DFT (LDA) predicts that a phosphorus atom occupying a sulfur lattice site (site 1 of 5) in ordered Pb₂SnS₂.₅Se₀.₅ [Pm] (1 out of 20) (remark: doubtful) has a substitution energy of 1.49 eV.
DFT-PBEsol gives a gallium atom occupying a zinc lattice site in Ca₃Cu₂Zn₂Sb₄ [P3̄m1] (1 out of 6) a substitution energy of 0.55 eV.